First-principles data

We ran r²SCAN on AlB2-type ScB2 in P6/mmm and found that its D(E) averaged from about 0.2 eV below to about 0.2 eV above E_F is 0.280 states/eV per atom and its mean carrier speed at the Fermi energy is 6.311 10⁵ m/s.
When BN in F-43m is calculated with DFT-LDA, the formation energy from the elements is -1.85 eV per atom. As measured, it has a formation enthalpy of -266.1 kJ/mol (cubic (c-BN), 298 K).
We ran GGA-PBEsol on FeO in R-3m and found that its ρ is 6.454 g cm⁻³, its mean nearest-neighbour distance is 2.113 angstrom, its a is 2.799 angstrom, its lattice constant c is 8.172 angstrom and its mean distance between the iron site and the 6 closest atoms is 2.113 angstrom. Experiment gives FeO (R-3m) a = 4.31 Å (NaCl type, rhombohedrally distorted). Experiment gives FeO (wüstite, NaCl type, Fm-3m) a density of 5.7 g/cm³ (iron-deficient Fe1-xO).
When a two-dimensional crystal of CdBi2SnS6 is calculated with GGA-PBE (remark: doubtful), the EA is 5.34 eV.
When Hf2GeO6 in No. 71 is calculated with GGA-PBEsol (remark: doubtful), the directionally averaged hole effective mass (harmonic mean) is 1.009 m0.
When AgAlSSe in No. 160 (-1.5% isotropic strain within the (0001) plane) is calculated with r2SCAN+D3(BJ), the average volume per atom is 22.7 Å^3/atom.
When Ga3NPSb in P3m1 is calculated with PET-MAD-S 1.6 (machine-learned potential) (remark: without LO-TO splitting), the top zone-centre optical mode is 618 1/cm.
We ran GGA-PBE on Sn2SSe in No. 166 and found that its elastic tensor component C44 is 43.79 GPa, its ν_H is 0.255, its isotropic aggregate V_P is 4.070 km/s, its transverse elastic wave velocity in the polycrystal is 2.336 km/s and its Debye temperature (elastic) is 259.5 K.